DFT results

With RPBE ΔSCF on r2SCAN+rVV10 geometries, we obtain for a surface Al atom (bonded to 6 Ru and 4 Al, and to 2 C and Co of the adsorbate; 0.2 Å below the adsorbate-free surface's top heavy atom) beside intact adsorbed dicobalt hexacarbonyl tert-butylacetylene on clean RuAl(110) slab (coverage 1.00 per nm²) (remark: its lab check passed, but had no case like this; partly dissociated, with a bond stretched by over 18%; at best metastable, as a reacted form is lower) an Al 2p3/2 binding energy shift relative to the substrate peak of 0.60 eV.
Calculations on vacancy-mediated migration of tantalum in WC [P-6m2] (on W's site, paired with a vacancy of W) with r2SCAN yield a Bader charge on Ta at the saddle point of 1.90 e, a magnetic moment of Ta at the transition state of 0 μB, a relaxation volume ΔV_rel at the transition state of 2.3 Å^3, a shortest Ta-C interatomic distance at the saddle point of 2.19 Å and a shortest Ta-W interatomic distance at the saddle point of 2.84 Å.
Calculations on Ge-doped AlP (F-43m, 3.8×10²⁰ cm⁻³, 1.56% of Al sites substituted) (periodic array of neutral dopants, at the undoped r2SCAN lattice, no spin-orbit coupling) with TASK on r2SCAN geometries (remark: not checked against measurements; dopant states pin the Fermi level, so the carrier count is an estimate) yield a band velocity relative to the undoped band's (corrected for the array's band folding, conduction band, at the level that 0.5 electrons per dopant would reach) of 0.95, a spectral weight kept by the unfolded band (conduction band, at the level that 0.5 electrons per dopant would reach) of 82 %, a share of the band on Ge (conduction band, at the level that 0.5 electrons per dopant would reach) of 10 % and a share of the band on the replaced atom before doping (conduction band, at the level that 0.5 electrons per dopant would reach) of 0.7 %.
With r2SCAN, we obtain for an In atom (with a share of the trapped electrons; neighbours O at 2.11, 2.21, 2.27 and 2.59 Å; H at 2.08 Å; nearest metal In at 2.84 Å; 1.55 Å from the defect) at an O vacancy holding one H (charge -1; as H on metal; the missing O was bonded to 2 In and 1 Zn; nearest metals In at 1.5 Å, In at 1.8 Å, Zn at 2.1 Å, Ga at 3.3 Å and Zn at 3.5 Å) in low-density amorphous InGaZnO4 (5.24 g/cm³) (remark: such values missed their lab check, which had only other elements; a learned potential made the glass; it may ionize in a larger cell; metals trap two of the electrons, and in HSE06 such forms are almost never as stable as charge +1) a ¹¹⁵In quadrupolar coupling constant C_Q of 204 MHz and a η (EFG) of 0.16.
With r2SCAN, we obtain for Si on Ge's site next to Si on Ge's site in α-quartz GeO2 [P3121] (charge 0, C1 symmetry, local vibrational mode: the 16th highest of 16, in a phonon gap) a proportion of the vibrational mode's kinetic energy carried by an O neighbour 1.63 Å away from the Si of the defect (greatest share of 4 such neighbours) of 0.15, a mode kinetic energy fraction on O at 1.63 Å from the defect Si atom (2nd highest value among 4 such neighbors) of 0.14, a proportion of the vibrational mode's kinetic energy carried by an O neighbour 1.63 Å away from the Si of the defect (3rd greatest share of 4 such neighbours) of 0.12, a proportion of the vibrational mode's kinetic energy carried by an O neighbour 1.62 Å away from the Si of the defect (greatest share of 3 such neighbours) of 0.10, a mode kinetic energy fraction on O at 1.62 Å from the defect Si atom (2nd highest value among 3 such neighbors) of 0.09 and a fraction of the mode's kinetic energy on one O atom 1.63 Å from the defect Si (4th largest among 4 such O atoms) of 0.08.
Calculations on F-doped amorphous In-Zn-O (one F_O, In:Zn = 1:3) with r2SCAN (remark: a learned potential made the glass; not checked against measurements; the sites that gave a value needn't be typical; some of the neutral vacancies are shallow in r2SCAN, and may ionise in a larger cell) yield a standard deviation over sites of the Fermi level, counted upwards from the conduction band minimum, at which the ion takes two electrons and parts into a neutral O vacancy and a distant ion (charge +1) of 0.17 eV.
Calculations on Mo(PF3)6 adsorbed on Mo(110) precovered with 8.0 CO per nm² (1.75 nm² cell) with rev-vdW-DF2 yield a Bader net charge Q_ads of -0.02 e, an adsorption-induced work function change of -0.11 eV and a maximum harmonic vibrational wavenumber of the adsorbate of 912 cm-1.
Calculations on the reaction N(g) → N(surface) on bare Nb(110) following nitrogen adsorption, 19.6 × 10¹⁴ cm⁻² N added (0.92 nm² cell) with RPBE//r2SCAN+rVV10 (remark: r2SCAN+rVV10 missed its lab check) yield an average reaction energy from zero to this coverage of -7.00 eV.
Calculations on the reaction Al(dmap)I2* → AlI2* + dmap* on Al/Cu-terminated η2-CuAl(001) (axes b < c < a) (dmap: 1-dimethylamino-2-propoxide) with rev-vdW-DF2 yield a breaking Al-O bond distance at the TS of 3.29 Å, a modulus of the imaginary harmonic frequency of the transition structure on a rigid slab of 25 cm-1, a net Bader charge of the adsorbate at the transition state of -0.88 e and a ΔZPE‡ (forward) of -0.03 eV.
With HSE06, we obtain for a defect pair of a gallium-on-aluminum substitution and a hafnium-on-aluminum substitution in corundum (Al2O3) (charge 0, spin 1/2, about C3 symmetry, nucleus: O with 3 Al at 1.85 to 2.00 Å and 1 Ga at 1.87 Å, 1.87 Å from the atom with the most spin, mean of 3 alike) (remark: this charge is never the stable one) a spin-up minus spin-down p occupation in the atom's PAW sphere of 0.020 electrons.
Calculations on the W(110)/w-Al0.67Sc0.33N(0001)/W(110) capacitor in short circuit (8 cation planes thick, ordered alloy with zigzag chains of the rarer cation, bcc W strained to fit the film, abrupt single-domain model, with 1 N added for each outermost cation at its top interface, polarized away from the top interface) with RPBE on r2SCAN+rVV10 geometries (remark: not checked against measurements; an electrode reconstructed; includes any change in the interface's reconstruction) yield an energy relative to the stoichiometric interface (N2 reference at 0 K, uncorrected) of -0.03 eV per N added.
With r2SCAN, we obtain for Mg on Ga's site near the interface of amorphous Al2O3 on β-Ga2O3(-201) (2.2 Å into the β-Ga2O3 from interface 1) (remark: one site in one model; shallow levels aren't counted) a stable charge across the gap of β-Ga2O3 of -1 e.
Calculations on HF2⁻-mediated cleavage of the Si-O bond of Si(OH)3-OH in water (2 further explicit waters, etchant at 1 mol/L, associative path) with PBE0-D3(BJ)/SMD//B3LYP-D4 (remark: this method missed its lab check) yield a free energy of the pre-reaction complex with respect to the isolated reactants at 25 °C of -0.7 kJ/mol, a Gibbs free energy change at 25 °C from the separated reactants to transition state 1 (Si-F bond-forming step) of 47.5 kJ/mol, a G(adduct intermediate) − G(separated reactants) at 25 °C of 27.7 kJ/mol, a free-energy change from the separated reactants to the second transition state (Si–O bond scission accompanied by hydrogen transfer) at 25 °C of 46.3 kJ/mol and a relative Gibbs energy of the post-reaction complex (25 °C, separated reactants as zero) of -8.9 kJ/mol.
With ωB97M-V/SMD//B3LYP-D4, we obtain for the intermediate in the aqueous cleavage of the Ti-N bond of Ti(OH)3-NHTi(OH)3 (a cluster model of the oxidised surface of a nitride of Ti) by Cl⁻ (3 further explicit waters, etchant at 1 mol/L, a path on which the metal first binds the new group; at this point: with the bond whole and a new group other than water on the metal) a Wiberg bond order between the central Ti and the leaving N of 0.50, an IAO charge on the central Ti atom of 1.30 e, an IAO-derived partial atomic charge on the N being displaced of -0.96 e and a Wiberg bond index (WBI) for the new Ti-Cl bond of 0.54.
Calculations on N on the O sublattice at the (101) twin boundary of monoclinic HfO2 (charge -1, one solute atom per 0.82 nm²) with r2SCAN (remark: not checked against measurements; no finite-size charge correction) yield a solute segregation energy to the energetically preferred site from a substitutional site in bulk HfO2 (negative if bound) of -0.20 eV.
Calculations on NbP [I41md] (NbAs-type structure, in shear on (001) along [110], other stresses relaxed) with PBEsol yield a true shear stress at a shear strain of 21% of 17.1 GPa and a true shear stress at a shear strain of 24.5% of 16.5 GPa.
With r2SCAN, we obtain for an extra P atom in amorphous Ta50N32O18 (relaxed from the largest voids, mean over sites) (remark: a learned potential made the glass) a Bader charge of P at rest of -1.32 e, a Bader volume of P at rest of 20.3 Å^3, a local magnetic moment of P in the relaxed position of 0 μB and a nearest-neighbor distance of P in the relaxed structure of 2.40 Å.
Calculations on an O atom (bonded to 3 Hf at 2.08 to 2.16 Å and 1 Ti at 2.23 Å; 2.9 Å from the defect's centre; 2.2 Å into the monoclinic HfO2(010) from the electrode's outer plane) at an O vacancy (2.2 Å into the monoclinic HfO2(010) from the electrode's outer plane) in a stack of m-HfO2(010) with TiN(001) top and bottom electrodes with r2SCAN ΔSCF (remark: atoms' shifts narrowly missed their lab check; one small model of the interface; the stack has a lower, rebuilt form) yield an E_B(O 1s, with defect) − E_B(O 1s, same atom without defect) of -0.13 eV.
With PBE0-D3(BJ)/SMD//B3LYP-D4, we obtain for the breaking by HF2⁻ in the presence of NH4⁺, in water, of the Si-Si bond of a corner SiH-Si on a ten-atom silicon cage capped with H (a (111)-face cluster model of silicon) (3 further explicit waters, etchant at 1 mol/L, its parts already together, associative path) (remark: this method missed its lab check; no saddle was found, so a constrained structure stands in for it) a ΔG(TS2, Si–Si cleavage) vs. separated reactants at 25 °C of 125.2 kJ/mol.
Calculations on a Ga atom (bonded to 5 O; 3.41 Å from the defect) at interstitial H (charge +1; as a hydroxyl; nearest metals Zn at 2.4 Å, Ga at 2.6 Å, In at 2.7 Å, Ga at 2.9 Å and Ga at 3.3 Å) in amorphous oxide with a metal composition of In:Ga:Zn = 1:4:1 with r2SCAN (remark: not checked against measurements; a learned potential made the glass; without the cell's charged background, about 0.2 eV higher per unit of positive charge; with the core hole its sign may differ) yield an initial-state Ga 1s core-level binding energy shift relative to the Ga average in the defect-free film of 0.19 eV and a Ga 1s BE shift (initial state only, same atom, defective minus pristine) of 0.01 eV.
Calculations on diffusion of the interstitial N along the coincidence interface of RuAl(110) with O-terminated α-quartz SiO2(0001) (matched at 10:6 surface cells, rotated by 0°, SiO2 strained by 1.1% and -1%) with r2SCAN (remark: this method missed its lab check; an idealized interface; the host has moments that may be an artifact; not relaxed in its magnetic state; the interface was relaxed in a higher electronic state) yield a defect formation energy at the boundary minus that of the same defect in bulk RuAl of -1.53 eV.
With r2SCAN on r2SCAN+rVV10 geometries, we obtain for intact adsorbed ClF3 on hydroxylated anatase TiO2(001) at a terminal OH coverage of 4.7 nm⁻² (coverage 0.78 per nm²) (remark: the real surface's full reconstruction is left out; partly dissociated, with a bond stretched by over 18%) an adsorbate-induced vacuum level shift relative to the adsorbate-free surface of 0.13 eV.
Calculations on Si-doped BP (F-43m, 6.25% of B sites substituted, 2.7×10²¹ cm⁻³) (periodic array of neutral dopants, at the undoped r2SCAN lattice, no spin-orbit coupling) with TASK on r2SCAN geometries (remark: the same calculation in HSE06 missed its lab check) yield a computed change in E_g with doping (host-like valence edge to host-like conduction edge) of -0.128 eV.
With HSE06 at r2SCAN's lattice, we obtain for a defect pair of a sulfur-on-nitrogen substitution and a zinc-on-gallium substitution in α-GaN (charge 0, Cs symmetry, local vibrational mode: the highest of 3, mainly a stretch of Ga-S, in a phonon gap) (remark: its lab check passed, but had no case like this) a harmonic vibrational frequency of 414 cm-1.